DFT results

[Boltzmann equation in PET-MAD, on a structure that the potential relaxed and DFT didn't] AsCs2P in P212121, temperature: 300: mean lattice thermal conductivity κL at 300 K (BTE, machine learning potential) = 0.38 W/(m·K), largest principal value of the lattice thermal conductivity tensor at 300 K (machine learning interatomic potential, phonon BTE) = 0.56 W/(m·K), Boltzmann-transport lattice thermal conductivity κl along the poorest-conducting direction at 300 K from a machine-learned force field = 0.28 W/(m·K), κL anisotropy (max/min) at 300 K from the phonon BTE with an ML potential = 2.00, mean phonon thermal conductivity κph at 300 K for isotopically pure material (Boltzmann transport, machine-learned force field) = 0.38 W/(m·K), mean ratio of phonon linewidth to phonon frequency at 300 K from the Boltzmann equation with MLIP force constants = 4.3 %
[Boltzmann equation in PET-MAD, on a structure that the potential relaxed and DFT didn't] Na2Be2AsP in P-6m2, temperature: 300: mean lattice thermal conductivity κL at 300 K (BTE, machine learning potential) = 12.09 W/(m·K), largest principal value of the lattice thermal conductivity tensor at 300 K (machine learning interatomic potential, phonon BTE) = 16.93 W/(m·K), Boltzmann-transport lattice thermal conductivity κl along the poorest-conducting direction at 300 K from a machine-learned force field = 2.40 W/(m·K), κL anisotropy (max/min) at 300 K from the phonon BTE with an ML potential = 7.07, mean phonon thermal conductivity κph at 300 K for isotopically pure material (Boltzmann transport, machine-learned force field) = 12.09 W/(m·K), mean ratio of phonon linewidth to phonon frequency at 300 K from the Boltzmann equation with MLIP force constants = 1.2 %
[Boltzmann equation in PET-MAD, on a structure that the potential relaxed and DFT didn't] In2Se3 (diindium triselenide) in Cmc21, temperature: 300: mean lattice thermal conductivity κL at 300 K (BTE, machine learning potential) = 2.30 W/(m·K), largest principal value of the lattice thermal conductivity tensor at 300 K (machine learning interatomic potential, phonon BTE) = 2.89 W/(m·K), Boltzmann-transport lattice thermal conductivity κl along the poorest-conducting direction at 300 K from a machine-learned force field = 1.65 W/(m·K), κL anisotropy (max/min) at 300 K from the phonon BTE with an ML potential = 1.75, mean phonon thermal conductivity κph at 300 K for isotopically pure material (Boltzmann transport, machine-learned force field) = 2.32 W/(m·K), mean ratio of phonon linewidth to phonon frequency at 300 K from the Boltzmann equation with MLIP force constants = 1.6 % [measured: In2Se3 (α1, hexagonal): thermal conductivity 1.05 W/(m K) (300 K, lattice part)]
[Boltzmann equation in PET-MAD, on a structure that the potential relaxed and DFT didn't] orthorhombic dicalcium silicide in Pnma, temperature: 300: mean lattice thermal conductivity κL at 300 K (BTE, machine learning potential) = 2.52 W/(m·K), largest principal value of the lattice thermal conductivity tensor at 300 K (machine learning interatomic potential, phonon BTE) = 2.61 W/(m·K), Boltzmann-transport lattice thermal conductivity κl along the poorest-conducting direction at 300 K from a machine-learned force field = 2.40 W/(m·K), κL anisotropy (max/min) at 300 K from the phonon BTE with an ML potential = 1.08, mean phonon thermal conductivity κph at 300 K for isotopically pure material (Boltzmann transport, machine-learned force field) = 2.55 W/(m·K), mean ratio of phonon linewidth to phonon frequency at 300 K from the Boltzmann equation with MLIP force constants = 2.0 %
[Boltzmann equation in PET-MAD, on a structure that the potential relaxed and DFT didn't] lead hafnium sulfide PbHfS3 in Pnma, temperature: 300: mean lattice thermal conductivity κL at 300 K (BTE, machine learning potential) = 1.11 W/(m·K), largest principal value of the lattice thermal conductivity tensor at 300 K (machine learning interatomic potential, phonon BTE) = 1.14 W/(m·K), Boltzmann-transport lattice thermal conductivity κl along the poorest-conducting direction at 300 K from a machine-learned force field = 1.07 W/(m·K), κL anisotropy (max/min) at 300 K from the phonon BTE with an ML potential = 1.07, mean phonon thermal conductivity κph at 300 K for isotopically pure material (Boltzmann transport, machine-learned force field) = 1.12 W/(m·K), mean ratio of phonon linewidth to phonon frequency at 300 K from the Boltzmann equation with MLIP force constants = 5.8 %
[Boltzmann equation in PET-MAD, on a structure that the potential relaxed and DFT didn't] YBO3 (yttrium borate) in R-3c, temperature: 300: mean lattice thermal conductivity κL at 300 K (BTE, machine learning potential) = 6.91 W/(m·K), largest principal value of the lattice thermal conductivity tensor at 300 K (machine learning interatomic potential, phonon BTE) = 7.28 W/(m·K), Boltzmann-transport lattice thermal conductivity κl along the poorest-conducting direction at 300 K from a machine-learned force field = 6.73 W/(m·K), κL anisotropy (max/min) at 300 K from the phonon BTE with an ML potential = 1.08, mean phonon thermal conductivity κph at 300 K for isotopically pure material (Boltzmann transport, machine-learned force field) = 7.00 W/(m·K), mean ratio of phonon linewidth to phonon frequency at 300 K from the Boltzmann equation with MLIP force constants = 1.9 %
[Boltzmann equation in PET-MAD, on a structure that the potential relaxed and DFT didn't] platinum tin antimonide PtSnSb in P21/c, temperature: 300: mean lattice thermal conductivity κL at 300 K (BTE, machine learning potential) = 6.45 W/(m·K), largest principal value of the lattice thermal conductivity tensor at 300 K (machine learning interatomic potential, phonon BTE) = 8.21 W/(m·K), Boltzmann-transport lattice thermal conductivity κl along the poorest-conducting direction at 300 K from a machine-learned force field = 3.66 W/(m·K), κL anisotropy (max/min) at 300 K from the phonon BTE with an ML potential = 2.24, mean phonon thermal conductivity κph at 300 K for isotopically pure material (Boltzmann transport, machine-learned force field) = 6.53 W/(m·K), mean ratio of phonon linewidth to phonon frequency at 300 K from the Boltzmann equation with MLIP force constants = 0.8 %
[Boltzmann equation in PET-MAD (on a structure that the potential relaxed and DFT didn't)] BaGeO6Te in P312, temperature: 300: mean lattice thermal conductivity κL at 300 K (BTE, machine learning potential) = 7.70 W/(m·K), largest principal value of the lattice thermal conductivity tensor at 300 K (machine learning interatomic potential, phonon BTE) = 9.30 W/(m·K), Boltzmann-transport lattice thermal conductivity κl along the poorest-conducting direction at 300 K from a machine-learned force field = 4.50 W/(m·K), κL anisotropy (max/min) at 300 K from the phonon BTE with an ML potential = 2.08, mean phonon thermal conductivity κph at 300 K for isotopically pure material (Boltzmann transport, machine-learned force field) = 7.80 W/(m·K), mean ratio of phonon linewidth to phonon frequency at 300 K from the Boltzmann equation with MLIP force constants = 1.2 %
[Boltzmann equation in PET-MAD, on a structure that the potential relaxed and DFT didn't] LuY3O6 in Ia-3, temperature: 300: mean lattice thermal conductivity κL at 300 K (BTE, machine learning potential) = 9.60 W/(m·K), largest principal value of the lattice thermal conductivity tensor at 300 K (machine learning interatomic potential, phonon BTE) = 9.60 W/(m·K), Boltzmann-transport lattice thermal conductivity κl along the poorest-conducting direction at 300 K from a machine-learned force field = 9.60 W/(m·K), κL anisotropy (max/min) at 300 K from the phonon BTE with an ML potential = 1.00, mean phonon thermal conductivity κph at 300 K for isotopically pure material (Boltzmann transport, machine-learned force field) = 9.60 W/(m·K), mean ratio of phonon linewidth to phonon frequency at 300 K from the Boltzmann equation with MLIP force constants = 1.5 %
[Boltzmann equation in PET-MAD, on a structure that the potential relaxed and DFT didn't] lead cadmium oxide PbCd2O4 in Pbam, temperature: 300: mean lattice thermal conductivity κL at 300 K (BTE, machine learning potential) = 4.90 W/(m·K), largest principal value of the lattice thermal conductivity tensor at 300 K (machine learning interatomic potential, phonon BTE) = 6.14 W/(m·K), Boltzmann-transport lattice thermal conductivity κl along the poorest-conducting direction at 300 K from a machine-learned force field = 4.09 W/(m·K), κL anisotropy (max/min) at 300 K from the phonon BTE with an ML potential = 1.50, mean phonon thermal conductivity κph at 300 K for isotopically pure material (Boltzmann transport, machine-learned force field) = 4.92 W/(m·K), mean ratio of phonon linewidth to phonon frequency at 300 K from the Boltzmann equation with MLIP force constants = 4.0 %
[Boltzmann equation in PET-MAD, on a structure that the potential relaxed and DFT didn't] BaTe2O5 in P212121, temperature: 300: mean lattice thermal conductivity κL at 300 K (BTE, machine learning potential) = 0.74 W/(m·K), largest principal value of the lattice thermal conductivity tensor at 300 K (machine learning interatomic potential, phonon BTE) = 0.89 W/(m·K), Boltzmann-transport lattice thermal conductivity κl along the poorest-conducting direction at 300 K from a machine-learned force field = 0.52 W/(m·K), κL anisotropy (max/min) at 300 K from the phonon BTE with an ML potential = 1.71, mean phonon thermal conductivity κph at 300 K for isotopically pure material (Boltzmann transport, machine-learned force field) = 0.74 W/(m·K), mean ratio of phonon linewidth to phonon frequency at 300 K from the Boltzmann equation with MLIP force constants = 5.2 %
[Boltzmann equation in PET-MAD, on a structure that the potential relaxed and DFT didn't] NaLuS2 (sodium lutetium sulfide) in R-3m, temperature: 300: mean lattice thermal conductivity κL at 300 K (BTE, machine learning potential) = 5.27 W/(m·K), largest principal value of the lattice thermal conductivity tensor at 300 K (machine learning interatomic potential, phonon BTE) = 6.42 W/(m·K), Boltzmann-transport lattice thermal conductivity κl along the poorest-conducting direction at 300 K from a machine-learned force field = 2.99 W/(m·K), κL anisotropy (max/min) at 300 K from the phonon BTE with an ML potential = 2.15, mean phonon thermal conductivity κph at 300 K for isotopically pure material (Boltzmann transport, machine-learned force field) = 5.29 W/(m·K), mean ratio of phonon linewidth to phonon frequency at 300 K from the Boltzmann equation with MLIP force constants = 1.6 %
[Boltzmann equation in PET-MAD, on a structure that the potential relaxed and DFT didn't] sodium calcium osmium oxide Na2CaOsO6 in P21/c, temperature: 300: mean lattice thermal conductivity κL at 300 K (BTE, machine learning potential) = 1.93 W/(m·K), largest principal value of the lattice thermal conductivity tensor at 300 K (machine learning interatomic potential, phonon BTE) = 2.06 W/(m·K), Boltzmann-transport lattice thermal conductivity κl along the poorest-conducting direction at 300 K from a machine-learned force field = 1.76 W/(m·K), κL anisotropy (max/min) at 300 K from the phonon BTE with an ML potential = 1.17, mean phonon thermal conductivity κph at 300 K for isotopically pure material (Boltzmann transport, machine-learned force field) = 1.93 W/(m·K), mean ratio of phonon linewidth to phonon frequency at 300 K from the Boltzmann equation with MLIP force constants = 4.7 %
[Boltzmann equation in PET-MAD, on a structure that the potential relaxed and DFT didn't] BaIBr in Pnma, temperature: 300: mean lattice thermal conductivity κL at 300 K (BTE, machine learning potential) = 0.86 W/(m·K), largest principal value of the lattice thermal conductivity tensor at 300 K (machine learning interatomic potential, phonon BTE) = 0.93 W/(m·K), Boltzmann-transport lattice thermal conductivity κl along the poorest-conducting direction at 300 K from a machine-learned force field = 0.81 W/(m·K), κL anisotropy (max/min) at 300 K from the phonon BTE with an ML potential = 1.14, mean phonon thermal conductivity κph at 300 K for isotopically pure material (Boltzmann transport, machine-learned force field) = 0.86 W/(m·K), mean ratio of phonon linewidth to phonon frequency at 300 K from the Boltzmann equation with MLIP force constants = 3.1 %
[Boltzmann equation in PET-MAD (on a structure that the potential relaxed and DFT didn't)] intermetallic ThNiSn in F-43m, temperature: 300: mean lattice thermal conductivity κL at 300 K (BTE, machine learning potential) = 7.50 W/(m·K), largest principal value of the lattice thermal conductivity tensor at 300 K (machine learning interatomic potential, phonon BTE) = 7.50 W/(m·K), Boltzmann-transport lattice thermal conductivity κl along the poorest-conducting direction at 300 K from a machine-learned force field = 7.50 W/(m·K), κL anisotropy (max/min) at 300 K from the phonon BTE with an ML potential = 1.00, mean phonon thermal conductivity κph at 300 K for isotopically pure material (Boltzmann transport, machine-learned force field) = 7.70 W/(m·K), mean ratio of phonon linewidth to phonon frequency at 300 K from the Boltzmann equation with MLIP force constants = 1.1 %
[Boltzmann equation in PET-MAD, on a structure that the potential relaxed and DFT didn't] rhombohedral copper scandium oxide, temperature: 300: mean lattice thermal conductivity κL at 300 K (BTE, machine learning potential) = 24.98 W/(m·K), largest principal value of the lattice thermal conductivity tensor at 300 K (machine learning interatomic potential, phonon BTE) = 36.51 W/(m·K), Boltzmann-transport lattice thermal conductivity κl along the poorest-conducting direction at 300 K from a machine-learned force field = 19.22 W/(m·K), κL anisotropy (max/min) at 300 K from the phonon BTE with an ML potential = 1.90, mean phonon thermal conductivity κph at 300 K for isotopically pure material (Boltzmann transport, machine-learned force field) = 25.55 W/(m·K), mean ratio of phonon linewidth to phonon frequency at 300 K from the Boltzmann equation with MLIP force constants = 1.5 %
[Boltzmann equation in PET-MAD, on a structure that the potential relaxed and DFT didn't] Cl2ILa2N in Ima2, temperature: 300: mean lattice thermal conductivity κL at 300 K (BTE, machine learning potential) = 0.91 W/(m·K), largest principal value of the lattice thermal conductivity tensor at 300 K (machine learning interatomic potential, phonon BTE) = 1.83 W/(m·K), Boltzmann-transport lattice thermal conductivity κl along the poorest-conducting direction at 300 K from a machine-learned force field = 0.36 W/(m·K), κL anisotropy (max/min) at 300 K from the phonon BTE with an ML potential = 5.09, mean phonon thermal conductivity κph at 300 K for isotopically pure material (Boltzmann transport, machine-learned force field) = 0.93 W/(m·K), mean ratio of phonon linewidth to phonon frequency at 300 K from the Boltzmann equation with MLIP force constants = 5.1 %
[Boltzmann equation in PET-OMat, on a structure that the potential relaxed and DFT didn't] Cs2BaCdSb2 in Pmc21, temperature: 300: mean lattice thermal conductivity κL at 300 K (BTE, machine learning potential) = 0.33 W/(m·K), largest principal value of the lattice thermal conductivity tensor at 300 K (machine learning interatomic potential, phonon BTE) = 0.47 W/(m·K), Boltzmann-transport lattice thermal conductivity κl along the poorest-conducting direction at 300 K from a machine-learned force field = 0.19 W/(m·K), κL anisotropy (max/min) at 300 K from the phonon BTE with an ML potential = 2.41, mean phonon thermal conductivity κph at 300 K for isotopically pure material (Boltzmann transport, machine-learned force field) = 0.33 W/(m·K), mean ratio of phonon linewidth to phonon frequency at 300 K from the Boltzmann equation with MLIP force constants = 6.7 %
[Boltzmann equation in PET-MAD, on a structure that the potential relaxed and DFT didn't] BaB2Se2S2 in F222, temperature: 300: mean lattice thermal conductivity κL at 300 K (BTE, machine learning potential) = 3.68 W/(m·K), largest principal value of the lattice thermal conductivity tensor at 300 K (machine learning interatomic potential, phonon BTE) = 7.71 W/(m·K), Boltzmann-transport lattice thermal conductivity κl along the poorest-conducting direction at 300 K from a machine-learned force field = 1.59 W/(m·K), κL anisotropy (max/min) at 300 K from the phonon BTE with an ML potential = 4.83, mean phonon thermal conductivity κph at 300 K for isotopically pure material (Boltzmann transport, machine-learned force field) = 3.86 W/(m·K), mean ratio of phonon linewidth to phonon frequency at 300 K from the Boltzmann equation with MLIP force constants = 1.8 %
[Boltzmann equation in PET-MAD, on a structure that the potential relaxed and DFT didn't] Tl2Pd3S4 in Fddd, temperature: 300: mean lattice thermal conductivity κL at 300 K (BTE, machine learning potential) = 1.12 W/(m·K), largest principal value of the lattice thermal conductivity tensor at 300 K (machine learning interatomic potential, phonon BTE) = 1.58 W/(m·K), Boltzmann-transport lattice thermal conductivity κl along the poorest-conducting direction at 300 K from a machine-learned force field = 0.27 W/(m·K), κL anisotropy (max/min) at 300 K from the phonon BTE with an ML potential = 5.87, mean phonon thermal conductivity κph at 300 K for isotopically pure material (Boltzmann transport, machine-learned force field) = 1.17 W/(m·K), mean ratio of phonon linewidth to phonon frequency at 300 K from the Boltzmann equation with MLIP force constants = 5.5 %
[Boltzmann equation in PET-MAD, on a structure that the potential relaxed and DFT didn't] α-quartz beryllium fluoride in P3121, temperature: 300: mean lattice thermal conductivity κL at 300 K (BTE, machine learning potential) = 2.69 W/(m·K), largest principal value of the lattice thermal conductivity tensor at 300 K (machine learning interatomic potential, phonon BTE) = 3.65 W/(m·K), Boltzmann-transport lattice thermal conductivity κl along the poorest-conducting direction at 300 K from a machine-learned force field = 2.21 W/(m·K), κL anisotropy (max/min) at 300 K from the phonon BTE with an ML potential = 1.65, mean phonon thermal conductivity κph at 300 K for isotopically pure material (Boltzmann transport, machine-learned force field) = 2.69 W/(m·K), mean ratio of phonon linewidth to phonon frequency at 300 K from the Boltzmann equation with MLIP force constants = 5.1 %
[Boltzmann equation in PET-MAD, on a structure that the potential relaxed and DFT didn't] potassium lithium indium selenide K2Li3InSe4 in Pmc21, temperature: 300: mean lattice thermal conductivity κL at 300 K (BTE, machine learning potential) = 0.92 W/(m·K), largest principal value of the lattice thermal conductivity tensor at 300 K (machine learning interatomic potential, phonon BTE) = 1.14 W/(m·K), Boltzmann-transport lattice thermal conductivity κl along the poorest-conducting direction at 300 K from a machine-learned force field = 0.65 W/(m·K), κL anisotropy (max/min) at 300 K from the phonon BTE with an ML potential = 1.76, mean phonon thermal conductivity κph at 300 K for isotopically pure material (Boltzmann transport, machine-learned force field) = 0.92 W/(m·K), mean ratio of phonon linewidth to phonon frequency at 300 K from the Boltzmann equation with MLIP force constants = 3.0 %
[Boltzmann equation in PET-OMAD, on a structure that the potential relaxed and DFT didn't] cesium tantalum tungsten nitride CsTaWN4 in P63, temperature: 300: mean lattice thermal conductivity κL at 300 K (BTE, machine learning potential) = 1.33 W/(m·K), largest principal value of the lattice thermal conductivity tensor at 300 K (machine learning interatomic potential, phonon BTE) = 1.86 W/(m·K), Boltzmann-transport lattice thermal conductivity κl along the poorest-conducting direction at 300 K from a machine-learned force field = 1.07 W/(m·K), κL anisotropy (max/min) at 300 K from the phonon BTE with an ML potential = 1.73, mean phonon thermal conductivity κph at 300 K for isotopically pure material (Boltzmann transport, machine-learned force field) = 1.34 W/(m·K), mean ratio of phonon linewidth to phonon frequency at 300 K from the Boltzmann equation with MLIP force constants = 7.4 %
[Boltzmann equation in PET-MAD, on a structure that the potential relaxed and DFT didn't] AlBBaO4 in Pccn, temperature: 300: mean lattice thermal conductivity κL at 300 K (BTE, machine learning potential) = 2.06 W/(m·K), largest principal value of the lattice thermal conductivity tensor at 300 K (machine learning interatomic potential, phonon BTE) = 3.16 W/(m·K), Boltzmann-transport lattice thermal conductivity κl along the poorest-conducting direction at 300 K from a machine-learned force field = 1.22 W/(m·K), κL anisotropy (max/min) at 300 K from the phonon BTE with an ML potential = 2.60, mean phonon thermal conductivity κph at 300 K for isotopically pure material (Boltzmann transport, machine-learned force field) = 2.08 W/(m·K), mean ratio of phonon linewidth to phonon frequency at 300 K from the Boltzmann equation with MLIP force constants = 2.3 %